Computed values

## CaYO(BO3) (Pnma, orthorhombic), temperature: 600 K
DFT (r2SCAN) results
lattice contribution to the thermal conductivity parallel to a: 1.9 W/(m·K)
κ_lat (b axis): 3.6 W/(m·K)
LTC along the c-axis: 2.4 W/(m·K)

## arsenopyrite FeAsS, temperature: 300 K
DFT (r2SCAN) results
lattice contribution to the thermal conductivity parallel to a: 31 W/(m·K)
κ_lat (b axis): 30 W/(m·K)
LTC along the c-axis: 31 W/(m·K)

## BiMnO(PO4) (P-1, triclinic), temperature: 600 K
r2SCAN+U results
κL: 1.6 W/(m·K)
κ_lat without phonon-isotope scattering: 1.6 W/(m·K)
lattice thermal conductivity at a grain size of 100 nm: 1.4 W/(m·K)
lattice thermal diffusivity (D_lat): 0.57 mm²/s
constant-volume volumetric heat capacity ρc_v: 2.82 MJ/(m³ K)
heat-capacity-weighted anharmonic phonon linewidth as a percentage of frequency: 5.8

## ordered CaSe0.75S0.25 (P2/c, monoclinic), temperature: 600 K
r2SCAN+rVV10 results
lattice contribution to the thermal conductivity parallel to a: 4.5 W/(m·K)
κ_lat (b axis): 4.4 W/(m·K)
LTC along the c-axis: 4.7 W/(m·K)

## MnAlIrO6 (P-31c, trigonal), temperature: 300 K
r2SCAN+U results
remark: metallic, and in good metals electrons carry most of the heat; the lattice part leaves out scattering by electrons, so may be too high
κL: 9.7 W/(m·K)
κ_lat without phonon-isotope scattering: 9.7 W/(m·K)
lattice thermal conductivity at a grain size of 100 nm: 6.7 W/(m·K)
lattice thermal diffusivity (D_lat): 3.1 mm²/s
constant-volume volumetric heat capacity ρc_v: 3.10 MJ/(m³ K)
heat-capacity-weighted anharmonic phonon linewidth as a percentage of frequency: 1.2

## Y2SiCl2 (P-3m1), at 300 K
r2SCAN+rVV10 results
κL: 7.8 W/(m·K)
κ_lat without phonon-isotope scattering: 8.0 W/(m·K)
lattice thermal conductivity at a grain size of 100 nm: 5.4 W/(m·K)
lattice thermal diffusivity (D_lat): 5.3 mm²/s
constant-volume volumetric heat capacity ρc_v: 1.48 MJ/(m³ K)
heat-capacity-weighted anharmonic phonon linewidth as a percentage of frequency: 0.95

## BaPdS2 (Cmcm, orthorhombic), temperature: 300 K
r2SCAN+rVV10 results
κL: 2.2 W/(m·K)
κ_lat without phonon-isotope scattering: 2.3 W/(m·K)
lattice thermal conductivity at a grain size of 100 nm: 1.8 W/(m·K)
lattice thermal diffusivity (D_lat): 1.5 mm²/s
constant-volume volumetric heat capacity ρc_v: 1.52 MJ/(m³ K)
heat-capacity-weighted anharmonic phonon linewidth as a percentage of frequency: 2.3

## NiAl2Cl8 (C2/c, monoclinic), temperature: 300 K
r2SCAN+U+rVV10 results
κL: 0.89 W/(m·K)
κ_lat without phonon-isotope scattering: 0.90 W/(m·K)
lattice thermal conductivity at a grain size of 100 nm: 0.78 W/(m·K)
lattice thermal diffusivity (D_lat): 0.59 mm²/s
constant-volume volumetric heat capacity ρc_v: 1.51 MJ/(m³ K)
heat-capacity-weighted anharmonic phonon linewidth as a percentage of frequency: 3.1